Calculated properties

CuZnSi2O6 (space group C2/c) by r2SCAN+U -> energy above the hull (EAH) 39 meV/atom, volumetric mass density 4.22 g/cm3